Calculated properties

otherwise H-covered Si(110), band of the Ge-P stretch of PH2 bonded to Ge (one mode per cell) at the reacting site after the step PH3(g) → PH2* + H* (at two bonded surface atoms (bare Ge and bare Ge)), 1.3 nm² cell by r2SCAN+rVV10 (remark: the product may have lower forms) → ν̃_harm 337 cm^-1, harmonic band position after H → D exchange 330 cm^-1
hydroxylated α-Al2O3(0001), with 15.3 bridging OH per nm², band of the C-C stretch of CH bonded to two C and Ru (one mode per cell) at the reacting site after the step O-H* + RuCp2 → O-Ru(C5H5)* + CpH, 1.4 nm² cell by r2SCAN+rVV10 (remark: such values missed their lab check in r2SCAN+rVV10; the product may have lower forms) → ν̃_harm 1113 cm^-1, harmonic band position after H → D exchange 1056 cm^-1